DFT results

1. vanadium tungsten oxide (VWO4) [I41md], (100) face, terminated by O over VWO2, from the bulk band edges: r2SCAN+U EA 4.7 eV
2. (0001) KCaBe2B2O6F surface [P-31c], terminated by KF over Be, from the bulk band edges: r2SCAN EA -1.2 eV
3. barium indium gallium fluoride (BaInGaF6) [P3m1], (11-22) face, terminated by a half layer of F over InF, from the bulk band edges: HSE06 EA 1.2 eV
4. (110) CdAg2SiSe2S2 surface [C2], terminated by a half layer of Cd over S, from the bulk band edges: r2SCAN EA 4.5 eV
5. copper tungsten oxide (CuWO4) [P-1], (221) face, terminated by 2 O over CuO, from the bulk band edges: HSE06 EA 4.8 eV
6. (100) elpasolite FeKCs2F6 surface, terminated by a half layer of Cs over F, from the bulk band edges: HSE06 EA 1.4 eV
7. TaNiGa [F-43m], (100) surface, ending in Ni over TaGa, from the bulk band edges: r2SCAN EA 4.3 eV
8. ZnInPS [R3m], (11-20) surface, ending in ZnInPS over ZnInPS, from the bulk band edges: r2SCAN EA 4.2 eV
9. (021) CoLaB3O7 surface [Cmme], terminated by BO3 over B, from the bulk band edges: r2SCAN+U EA 2.9 eV
10. Sr3Ga3TaSi2O14 [P321], (10-10) surface, ending in O over Sr, from the bulk band edges: HSE06 EA 2.2 eV
11. (001) weberite-type TaLa3O7 surface, terminated by 2 O over LaTa, from the bulk band edges: r2SCAN EA 1.9 eV
12. samarium manganese gallium sulfide (Sm3MnGaS7) [P63], (11-20) face, terminated by Sm over SmS2, from the bulk band edges: HSE06 (remark: 4f levels left out) EA 1.8 eV
13. magnesium vanadium oxide (MgV4O10) [P-1], (01-1) face, terminated by O (out of VO) over V (out of VO) and O, from the bulk band edges: r2SCAN+U EA 6.2 eV
14. barium aluminum oxide (Ba3Al4O9) [P-1], (010) face, terminated by Ba over O, from the bulk band edges: HSE06 EA -0.3 eV
15. SrMoSiO5 [C2/c], (110) surface, ending in Sr over O, from the bulk band edges: HSE06 EA 0.4 eV
16. Sr2RhSbO6 [P21/c], (10-1) surface, ending in 2 O over O, from the bulk band edges: r2SCAN EA 4.1 eV
17. (110) ordered HgGe0.5Si0.5P2 surface [I-4], terminated by P over HgSi, from the bulk band edges: HSE06 EA 4.1 eV
18. alpha-Ca(BH4)2 [Fddd], (011) surface, ending in B over 3 H, from the bulk band edges: r2SCAN EA 3.0 eV
19. (0001) Ba2H3Br surface [P-3m1], terminated by a half layer of Br over Ba, from the bulk band edges: HSE06 EA 2.2 eV
20. gadolinium yttrium oxide (Gd3YO6) [R-3], (21-34) face, terminated by GdO2 over Gd, from the bulk band edges: r2SCAN EA 0.8 eV
21. CsNdO2 [P63/mmc], (0001) surface, ending in half a plane of Cs over O, from the bulk band edges: r2SCAN (remark: 4f levels left out) EA -1.2 eV
22. (20-1) CrInO4F surface [C2/m], terminated by O over F, from the bulk band edges: r2SCAN EA 5.7 eV
23. (001) kesterite SnMgCu2Se4 surface, terminated by Cu (out of CuSn) over 2 Se, from the bulk band edges: HSE06 EA 5.7 eV
24. SrV4O9 [P4/n], (001) surface, ending in Sr over 4 O and 4 V, from the bulk band edges: r2SCAN+U EA 1.3 eV
25. Ba2In2O5 [C2/c], (10-1) surface, ending in Ba2O2 over In2O3, from the bulk band edges: r2SCAN EA 2.1 eV
26. (100) RhSbS surface [P213], terminated by SbS over Rh, from the bulk band edges: r2SCAN EA 4.3 eV
27. PbAlO(BO3) [Pnma], (101) surface, ending in O over B, Pb, 2 O, Pb and O, from the bulk band edges: r2SCAN EA 3.4 eV
28. (110) InCu2BSe4 surface [I-4], terminated by Se over CuB, from the bulk band edges: r2SCAN EA 4.3 eV
29. CuAlGeSe4 [I-4], (001) surface, ending in half a plane of Al over 2 Se, from the bulk band edges: HSE06 EA 4.1 eV
30. potassium palladium sulfide (K2Pd3S4) [Fddd], (001) face, terminated by K over 2 S, from the bulk band edges: r2SCAN EA 2.6 eV
31. (010) Mg2Ag2SeO6 surface [C2/m], terminated by AgMg over 2 O, from the bulk band edges: r2SCAN EA 3.0 eV
32. (010) ZnCaSi2O6 clinopyroxene surface, terminated by a half layer of O over Ca, from the bulk band edges: HSE06 EA 2.0 eV